Within DFT-r2SCAN, LaThRu2 (space group I-4m2) is found to have a magnetization M of 0.00 μ_B/atom. Within DFT-r2SCAN, Cu2MoO4 (space group Fddd) is found to have a magnetization M of 0.00 μ_B/atom. Er2Mg2Ru (space group I4/mmm) was studied in DFT-r2SCAN (remark: 4f moments left out), where its magnetization M equals 0.00 μ_B/atom. Within DFT-r2SCAN, CoNiBeSi (space group P4/nmm) is found to have a magnetization M of 0.18 μ_B/atom.